1. Mg2Ga3AlO8 [Imm2], Ge substituting for Ga (6-fold site), 1 in 6: PET-OMat-S (machine-learned potential) ΔE_sub 2.2 eV